First-principles data

Task: estimate the r2SCAN meta-GGA result for a Ga atom (neighbours O at 1.88, 1.89, 1.94, 1.95 and 1.99 Å; nearest metal Ga at 2.90 Å; 2.34 Å from the defect) at interstitial H (charge 0; as H on metal; nearest metals Ga at 1.8 Å, Ga at 2.3 Å, Ga at 2.7 Å, Ga at 3.0 Å and Ga at 3.0 Å) in amorphous Ga2O3 (remark: a learned potential made the glass; this method's Ga and In couplings were 30 to 70% too small in two measured radicals; the isotropic part lacks core polarization; this form is never the stable one in HSE06).
Answer: Ga-69 isotropic HFCC -31.1 MHz, principal ⁶⁹Ga hyperfine coupling constant of smallest magnitude -25.6 MHz, principal value of A(⁶⁹Ga) with the second-largest magnitude -33.6 MHz and ⁶⁹Ga HFC tensor principal value of greatest magnitude -34.1 MHz

Q: What does HSE06 on r2SCAN geometries give for a Ga atom (neighbours O at 1.83, 1.85, 1.85 and 1.94 Å; nearest metal Zn at 2.86 Å; 4.21 Å from the defect) at an O vacancy holding two H (charge +1; as H2; the missing O was bonded to 2 In and 1 Ga; nearest metals In at 2.1 Å, Ga at 2.3 Å, In at 3.0 Å, Ga at 3.7 Å and Ga at 3.8 Å) in amorphous InGaZnO4 (remark: not checked against measurements; a learned potential made the glass; it may ionize in a larger cell; this method's Ga and In couplings were 30 to 70% too small in two measured radicals; the isotropic part lacks core polarization; this form is never the stable one in HSE06)?
A: The Ga-69 isotropic HFCC is 122 MHz, the principal ⁶⁹Ga hyperfine coupling constant of smallest magnitude is 120 MHz, the principal value of A(⁶⁹Ga) with the second-largest magnitude is 120 MHz and the ⁶⁹Ga HFC tensor principal value of greatest magnitude is 127 MHz.

Task: estimate the HSE06 on r2SCAN geometries result for a Ga atom (neighbours O at 1.82, 1.84, 1.85 and 1.88 Å; nearest metal Ga at 3.05 Å; 4.55 Å from the defect) at an O vacancy (charge +1; the missing O was bonded to 2 Ga and 1 Zn; nearest metals Ga at 1.5 Å, Zn at 2.3 Å, Ga at 2.4 Å, Ga at 3.0 Å and Zn at 3.5 Å) in Ga-Zn-O in the amorphous phase (Ga:Zn at. ratio 5:1) (remark: not checked against measurements; a learned potential made the glass; this method's Ga and In couplings were 30 to 70% too small in two measured radicals; the isotropic part lacks core polarization; this form is never the stable one in HSE06).
Answer: Ga-69 isotropic HFCC 56.2 MHz, principal ⁶⁹Ga hyperfine coupling constant of smallest magnitude 52.9 MHz, principal value of A(⁶⁹Ga) with the second-largest magnitude 53.5 MHz and ⁶⁹Ga HFC tensor principal value of greatest magnitude 62.1 MHz

Q: What does LAK on r2SCAN geometries give for a Ga atom (neighbours O at 1.85, 1.85, 1.89 and 2.19 Å; H at 1.69 Å; nearest metal Ga at 2.96 Å; 1.69 Å from the defect) at an O vacancy holding one H (charge 0; as H on metal; the missing O was bonded to 3 Ga; nearest metals Ga at 1.9 Å, Ga at 1.9 Å, Ga at 2.0 Å, Ga at 3.1 Å and Ga at 3.6 Å) in In-Ga-O in the amorphous phase (In:Ga at. ratio 1:5) (remark: not checked against measurements; a learned potential made the glass; the isotropic part lacks core polarization; this form is never the stable one in HSE06)?
A: The Ga-69 isotropic HFCC is 146 MHz, the principal ⁶⁹Ga hyperfine coupling constant of smallest magnitude is 138 MHz, the principal value of A(⁶⁹Ga) with the second-largest magnitude is 139 MHz and the ⁶⁹Ga HFC tensor principal value of greatest magnitude is 162 MHz.

Q: What does LAK on r2SCAN geometries give for a Ga atom (neighbours O at 1.85, 1.93, 1.93, 1.98 and 2.10 Å; nearest metal Ga at 2.83 Å; 5.07 Å from the defect) at an O vacancy holding one H (charge 0; as H on metal; the missing O was bonded to 2 Ga and 1 Zn; nearest metals Ga at 1.8 Å, Ga at 2.1 Å, Zn at 2.4 Å, Ga at 3.6 Å and Ga at 3.6 Å) in amorphous Ga-Zn oxide (Ga:Zn = 2:1) (remark: not checked against measurements; a learned potential made the glass; it may ionize in a larger cell; the isotropic part lacks core polarization; this form is never the stable one in HSE06)?
A: The Ga-69 isotropic HFCC is 120 MHz, the principal ⁶⁹Ga hyperfine coupling constant of smallest magnitude is 118 MHz, the principal value of A(⁶⁹Ga) with the second-largest magnitude is 118 MHz and the ⁶⁹Ga HFC tensor principal value of greatest magnitude is 124 MHz.

Q: What does LAK on r2SCAN geometries give for a Ga atom (neighbours O at 1.85, 1.88, 1.88 and 1.94 Å; nearest metal Ga at 2.89 Å; 2.43 Å from the defect) at interstitial H (charge 0; as H on metal; nearest metals Zn at 1.8 Å, Ga at 2.4 Å, Ga at 2.6 Å, Ga at 3.1 Å and Ga at 3.3 Å) in amorphous multicomponent oxide with In, Ga and Zn cations in a mole ratio of 1:3:2 (remark: a learned potential made the glass; the isotropic part lacks core polarization; this form is never the stable one in HSE06)?
A: The Ga-69 isotropic HFCC is -42.5 MHz, the principal ⁶⁹Ga hyperfine coupling constant of smallest magnitude is -38.9 MHz, the principal value of A(⁶⁹Ga) with the second-largest magnitude is -44.0 MHz and the ⁶⁹Ga HFC tensor principal value of greatest magnitude is -44.6 MHz.

Task: estimate the LAK on r2SCAN geometries result for a Ga atom (neighbours O at 1.83, 1.86 and 1.92 Å; nearest metal Zn at 2.84 Å; 1.91 Å from the defect) with the most spin in its sphere at an O vacancy holding one H (charge 0; as H on metal; the missing O was bonded to 2 Ga and 1 Zn; nearest metals Zn at 1.8 Å, Ga at 1.9 Å, Ga at 2.1 Å, Zn at 3.4 Å and Ga at 3.5 Å) in Ga-Zn-O in the amorphous phase (Ga:Zn at. ratio 1:1) (remark: not checked against measurements; a learned potential made the glass; the isotropic part lacks core polarization; this form is never the stable one in HSE06).
Answer: Ga-69 isotropic HFCC 2768 MHz, principal ⁶⁹Ga hyperfine coupling constant of smallest magnitude 2684 MHz, principal value of A(⁶⁹Ga) with the second-largest magnitude 2685 MHz and ⁶⁹Ga HFC tensor principal value of greatest magnitude 2937 MHz